First-principles data

Task: estimate the r2SCAN result for one impact of a neutral 25 eV Ar atom on β-Si3N4(0001) with 6.0 NH2 and 6.0 NH per nm² (incident along the normal, aimed at a point 0.1 Å from the highest Si atom, on a line that passes 0.52 Å from H 0.9 Å above the top and 0.98 Å from N at the top, slab at 0 K) (remark: not checked against measurements; one trajectory, not a mean).
Answer: reaction energy for initial slab + free projectile → relaxed slab + outgoing species at rest 1.56 eV